r2SCAN predicts that KNa(NO₂)₂ in Fddd has a ρ_calc of 2.08 g/cc, a ΔE vs. competing phases of 43 meV per atom and an E_coh of 3.79 eV per atom.
r2SCAN gives rhombohedral BaBiO3 in R-3 a ρ_calc of 7.90 g/cc, a ΔE vs. competing phases of -20 meV per atom and an E_coh of 4.56 eV per atom. Measurements on BaBiO3 (orthorhombic) find a density of 7.88 g/cm³.
r2SCAN predicts that Ti₂BSb in P6₃/mmc has a ρ_calc of 5.99 g/cc, a ΔE vs. competing phases of 184 meV per atom, an E_coh of 5.12 eV per atom and a density of states at the Fermi energy of 0.57 per eV per atom.
r2SCAN+rVV10 predicts that Ge₂(SH)₂S₃ in Fdd2 has a ρ_calc of 2.49 g/cc, a ΔE vs. competing phases of 16 meV per atom and an E_coh of 3.44 eV per atom. Measurements on Ge2(SH)2S3 (triclinic, P-1) find a density of 2.652 g/cm³ (single crystal, 173 K, calculated from X-ray cell, X-ray diffraction).
r2SCAN+U gives LiAlMo2O8 in R-3 a ρ_calc of 2.30 g/cc and a ΔE vs. competing phases of 67 meV per atom. In the lab, LiAlMo2O8 (P-1) shows a density of 3.81 g/cm³ (single crystal, X-ray density, X-ray diffraction).
r2SCAN predicts that YMn₂H₆ in F4̄3m has a ρ_calc of 4.63 g/cc, a ΔE vs. competing phases of -36 meV per atom and an E_coh of 3.11 eV per atom.
PBE gives LiCdGaF6 in P-31c a ρ_calc of 4.49 g/cc, a ΔE vs. competing phases of -25 meV per atom and an E_coh of 3.90 eV per atom.
r2SCAN gives LiTc₃Pt₂ in P6̄m2 a ρ_calc of 13.42 g/cc, a ΔE vs. competing phases of 205 meV per atom, an E_coh of 5.50 eV per atom and a density of states at the Fermi energy of 0.88 per eV per atom.
r2SCAN predicts that Lu3GaZr2F20 in P1 has a ρ_calc of 4.99 g/cc, a ΔE vs. competing phases of 39 meV per atom and an E_coh of 5.71 eV per atom.
r2SCAN+rVV10 predicts that KCrTe in P4/nmm has a ρ_calc of 4.20 g/cc, a ΔE vs. competing phases of 142 meV per atom and an E_coh of 3.01 eV per atom.
r2SCAN predicts that BaAg₂CuTe₃ in P4/nmm has a ρ_calc of 6.87 g/cc, a ΔE vs. competing phases of 84 meV per atom, an E_coh of 3.24 eV per atom and a density of states at the Fermi energy of 0.09 per eV per atom.
r2SCAN gives CsKCd3O4 in Cm a ρ_calc of 5.58 g/cc, a ΔE vs. competing phases of 32 meV per atom and an E_coh of 3.03 eV per atom.
r2SCAN+rVV10 gives AgGa₃As₂Se₂ in P4̄m2 a ρ_calc of 5.51 g/cc, a ΔE vs. competing phases of 18 meV per atom and an E_coh of 3.43 eV per atom.
r2SCAN+rVV10 gives NaCl-type BaTe a ρ_calc of 5.10 g/cc, a ΔE vs. competing phases of -314 meV per atom and an E_coh of 4.48 eV per atom. Experiment gives BaTe (Fm-3m) a density of 5.13 g/cm³ (298 K) and a cohesive energy of 707 kJ/mol (heats of formation).
r2SCAN gives CaMgSi in Pnma a ρ_calc of 2.24 g/cc, a ΔE vs. competing phases of -80 meV per atom and an E_coh of 3.32 eV per atom.
r2SCAN+rVV10 predicts that PHF₂ in P2₁/m has a ρ_calc of 2.01 g/cc, a ΔE vs. competing phases of 221 meV per atom and an E_coh of 3.46 eV per atom.
r2SCAN predicts that TiVN3 in Cc has a ρ_calc of 3.13 g/cc and an E_coh of 5.85 eV per atom.
r2SCAN+rVV10 predicts that BaPtBr₆ in F4̄3m has a ρ_calc of 5.25 g/cc, a ΔE vs. competing phases of 41 meV per atom and an E_coh of 3.31 eV per atom.
r2SCAN predicts that Pt₂NiSi in I4/mcm has a ρ_calc of 14.76 g/cc, a ΔE vs. competing phases of 126 meV per atom, an E_coh of 5.63 eV per atom and a density of states at the Fermi energy of 0.21 per eV per atom.
r2SCAN gives Li₂CaSnS₄ in I4̄2m a ρ_calc of 2.90 g/cc and an E_coh of 3.90 eV per atom.
optB86b-vdW predicts that Sb₂OS₂ in P2₁/m has a ρ_calc of 5.18 g/cc and a ΔE vs. competing phases of 26 meV per atom. When Sb2OS2 (kermesite, P-1) is measured, the density is 4.68 g/cm³.
r2SCAN gives Mg4Rh3Sb in Im-3m a ρ_calc of 6.72 g/cc, a ΔE vs. competing phases of 213 meV per atom, an E_coh of 3.55 eV per atom and a density of states at the Fermi energy of 0.65 per eV per atom.
r2SCAN+rVV10 gives NaPdPCl₆ in P1̄ a ρ_calc of 2.53 g/cc, a ΔE vs. competing phases of 6 meV per atom and an E_coh of 3.00 eV per atom.
PBE gives tetragonal TiRh a ρ_calc of 8.35 g/cc, a ΔE vs. competing phases of 8 meV per atom, an E_coh of 6.24 eV per atom and a density of states at the Fermi energy of 1.35 per eV per atom. Measurements on TiRh (phase not stated) find a density of 8.31 g/cm³.